Simulation summary

Y3IrAg2 (P-3m1), (10-10)-oriented surface, 4.3 Å thick; vdW-DF3-opt2; mean density of states in a window of roughly ±0.2 eV centred on EF 0.896 states/eV per atom
CrMn2Co (P4/mmm), (110)-oriented surface, 8.1 Å thick; r²SCAN (remark: doubtful); mean density of states in a window of roughly ±0.2 eV centred on EF 0.545 states/eV per atom; spin polarization near EF -26.30 %; highest spin moment of any atom 3.437 μ_B
La5IrGa2 (Pbam), (100)-oriented surface, 15.8 Å thick; PBEsol; mean density of states in a window of roughly ±0.2 eV centred on EF 1.134 states/eV per atom
ZrCoSi3 (Cmmm), (100)-oriented surface, 5.7 Å thick; HSE06; mean density of states in a window of roughly ±0.2 eV centred on EF 0.534 states/eV per atom
MoCo2Pt, (100)-oriented film, thickness ~7 Å, Rh replacing the outermost Co atoms; LDA; mean density of states in a window of roughly ±0.2 eV centred on EF 1.301 states/eV per atom; spin polarization near EF -11.01 %; highest spin moment of any atom 0.697 μ_B
Mg2HfZn3 (P4/mmm); r²SCAN; mean density of states in a window of roughly ±0.2 eV centred on EF 0.361 states/eV per atom
Heusler ScPd2Al, (110)-oriented surface, 4.5 Å thick; HSE06; mean density of states in a window of roughly ±0.2 eV centred on EF 0.447 states/eV per atom
RuRh2NiAl4 (P4mm), (110)-oriented surface, 4.2 Å thick; r2SCAN+rVV10; mean density of states in a window of roughly ±0.2 eV centred on EF 0.623 states/eV per atom
SrMg2Pt (Cmcm), (001)-oriented surface, 8.1 Å thick; r²SCAN; mean density of states in a window of roughly ±0.2 eV centred on EF 0.548 states/eV per atom
orthorhombic IrSi; r²SCAN; mean density of states in a window of roughly ±0.2 eV centred on EF 0.410 states/eV per atom
Sc3PdGe3 (C2/m), (001)-oriented surface, 12.3 Å thick; optPBE-vdW; mean density of states in a window of roughly ±0.2 eV centred on EF 0.807 states/eV per atom
RuNi2Cu2Al5, (110)-oriented film, thickness: approx. 8 Å, indexing: ordered cell, substitution: Ti for outermost Al; HSE06; mean density of states in a window of roughly ±0.2 eV centred on EF 0.335 states/eV per atom
Zr4Zn3Al (P4/mmm), (110)-oriented surface, 6.5 Å thick; optPBE-vdW; mean density of states in a window of roughly ±0.2 eV centred on EF 1.118 states/eV per atom
Y3PtPd2Sn3 (P-62m), (10-10)-oriented surface, 6.4 Å thick; HSE06; mean density of states in a window of roughly ±0.2 eV centred on EF 0.546 states/eV per atom
MgPdGa (Pnma), (010)-oriented surface, 6.3 Å thick; GAM (remark: doubtful); mean density of states in a window of roughly ±0.2 eV centred on EF 0.437 states/eV per atom
Au4InSn2 (Pbam), (010)-oriented surface, 5.2 Å thick; LDA (remark: doubtful); mean density of states in a window of roughly ±0.2 eV centred on EF 0.400 states/eV per atom
Sc2Rh4ZnSn (R-3m); r2SCAN+rVV10; mean density of states in a window of roughly ±0.2 eV centred on EF 0.168 states/eV per atom
CoMoP2 (P6_3/mmc), (11-20)-oriented surface, 8.2 Å thick; PBEsol; mean density of states in a window of roughly ±0.2 eV centred on EF 0.725 states/eV per atom
ScPtAg (P4/nmm), (100) surface, 8.7 Å film; rev-vdW-DF2 (remark: doubtful); mean density of states in a window of roughly ±0.2 eV centred on EF 0.541 states/eV per atom
Ru3CoAl4 (I4/mmm), (100) surface, 10.4 Å film; mBEEF; mean density of states in a window of roughly ±0.2 eV centred on EF 0.670 states/eV per atom
TiW2Mn (P4/nmm), (100) surface, 8.6 Å film; r²SCAN (remark: doubtful: a missing or small moment may come from starting with too little spin, or none); mean density of states in a window of roughly ±0.2 eV centred on EF 0.828 states/eV per atom
NbWMo2C2 (P2_1), (001)-oriented surface, 12.1 Å thick; SOGGA; mean density of states in a window of roughly ±0.2 eV centred on EF 0.659 states/eV per atom
YScIr (Pnma), (001)-oriented surface, 4.3 Å thick; HSE06; mean density of states in a window of roughly ±0.2 eV centred on EF 0.578 states/eV per atom
MnPtCuAl (F-43m), (110) surface, 10.6 Å film; r²SCAN; mean density of states in a window of roughly ±0.2 eV centred on EF 0.400 states/eV per atom; spin polarization near EF -15.08 %; highest spin moment of any atom 4.303 μ_B